r2SCAN+rVV10 predicts that SiCl4 adsorbed on hydroxylated MgO(111), with 13.1 bridging OH per nm² (coverage 1.09 per nm², intact) (remark: not checked against measurements; a bond of the surface opens) has an adsorption energy, defined as E(adsorbate/surface) − E(surface) − E(free adsorbate) of -0.67 eV.
ωB97X-D3(BJ) predicts that gaseous NO2⁻ (singlet, anion of: nitrogen dioxide) has a zero-point energy of 0.222 eV.
r2SCAN+rVV10 predicts that a coherent rutile TiO$_{2}$/GeO$_{2}$ multilayer with periodic (001) stacking (5 and 1 cation planes in turn, stress-free, space group C2/m) (remark: not checked against measurements) has a normalised weight w_O at the valence band edge of 0.98, a relative contribution of Ti orbitals to the CB edge of 0.89, a relative contribution of O orbitals to the CB edge of 0.06 and a relative contribution of Ge orbitals to the CB edge of 0.05.
DFT (PBEsol) predicts that a single Mo adatom on the Cu(100) surface alloy with 25 at.% Ti in the outermost layer (remark: the same calculation in r2SCAN+rVV10 missed its lab check on metal adatoms; the added element's arrangement is assumed; one such structure, met by chance) has an adsorption energy relative to the gas-phase atom after incorporation into or restructuring of the surface of -4.880 eV.
RPBE on r2SCAN geometries gives neutral $\mathrm{v_{Ta}}$ in hexagonal tantalum nitride TaN [No. 187] (rich limits set by the pure elements or spontaneous vacancies, ignoring other compounds) (remark: not checked against measurements) a Ta-rich formation energy of 3.01 eV and a N-rich formation energy of 1.12 eV.
RPBE//rev-vdW-DF2 gives the reaction Ru(cymene)(chd)(g) + 16 NH3(g) → Ru(s) + 16 HCN(g) + 27 H2(g) (chd: 1,3-cyclohexadiene, cymene: p-cymene) (remark: this method missed its lab check, putting depositions too far uphill) an electronic reaction energy ΔE$_{r}$ of 32.87 eV, a reaction Gibbs energy at 200 °C with all gaseous species at partial pressures of 1 bar of 9.79 eV, a reaction Gibbs energy at 300 °C with all gaseous species at partial pressures of 1 bar of 6.29 eV and a reaction Gibbs energy at 400 °C with all gaseous species at partial pressures of 1 bar of 2.72 eV.
ωB97X-D3(BJ) gives gaseous Ir(Me-amd)(C2H4)2 (name: (N,N'-dimethylacetamidinato)bis(ethylene)iridium) a zero-point energy of 6.594 eV.
transition-state theory on r2SCAN+rVV10 gives bis(cyclopentadienyl)ruthenium adsorbed on a full inhibitor layer of butanethiol (bound by BuSH → C4H9S* + ½ H2; 5.6 per nm²) on pristine TiN(100) (1.78 nm² cell, gas at 10 Pa) (remark: not checked against measurements; the reference layer relaxed to a lower form; with estimated vibrations) a log10 θ$_{eq}$ of the intact molecule at 250 °C, neglecting reactions of -8.8.
DFT (PBEsol) gives a coherently strained Ru film on clean Ti-terminated TiN(111) (remark: the same calculation in r2SCAN+rVV10 missed its lab check on wetting; the slab's magnetism may be an artefact) a film growth energy per atom for ML 1 with unstrained bulk metal as the reference (negative sign = wetting) of 0.00 eV, an energy change per atom on transferring metal from its unstrained bulk to monolayer 2 of 0.88 eV, an energy change per atom on transferring metal from its unstrained bulk to monolayer 3 of 0.43 eV, an areal energy cost of depositing the first monolayer from the bulk metal (negative if favorable) of 0.00 J m-2 and an adsorption energy per atom of the first monolayer, free-atom reference (positive = exothermic) of 7.77 eV.
r2SCAN meta-GGA predicts that layered hexagonal Al$_{0.67}$Sc$_{0.33}$N alloyed with Mg and Hf (2.08% and 2.08% of the cation sublattice, respectively), flat layers imposed (stress-free, one quasi-random Al30Sc16HfMgN48 cell) (remark: not checked against measurements) has an energy relative to the wurtzite phase of 72.9 meV per formula unit.
ωB97M-V//PBE0-D3(BJ) in PySCF gives the gas-phase reaction Mg(NEtMe)2 → MgH(NEtMe) + MeN=CHMe (remark: not checked against measurements) a ΔrH(298 K) of 119.7 kJ mol⁻¹.
ωB97X-D3(BJ) gives gaseous Ru(PhEt)(chd) (name: (1,3-cyclohexadiene)(ethylbenzene)ruthenium) a minimum center–ligand bond length r(Ru–C) of 2.114 Å, a max. central atom-ligand distance d(Ru-C) of 2.233 Å and a PhEt-Ru-chd angle of 176 degrees.